Computed values

1. Al2Se3 [Cc]: r²SCAN electron effective mass m* 0.26 m_0
2. Pu(NO$_2$)$_3$ [R3m]: r²SCAN electron effective mass m* 15.00 m_0
3. La4O3Br4 [Pmm2]: r²SCAN electron effective mass m* 1.60 m_0
4. SrNpTaO$_6$ (strontium neptunium tantalum oxide) [P$\bar{3}$1c]: r²SCAN electron effective mass m* 7.40 m_0